1. AlAg4PtO2 (space group P-3m1): anisotropic Eliashberg theory in PBEsol anisotropic Eliashberg Tc 0.0 K
2. Bi3PbSc3Th (space group R3m): anisotropic Eliashberg theory in PBEsol anisotropic Eliashberg Tc 0.0 K
3. CaHf2TaHg2 (space group P4/mmm): anisotropic Eliashberg theory in PBEsol anisotropic Eliashberg Tc 2.4 K
4. ordered Sr3Mg0.5Cd0.5 (space group P4/mmm): anisotropic Eliashberg theory in PBEsol anisotropic Eliashberg Tc 0.0 K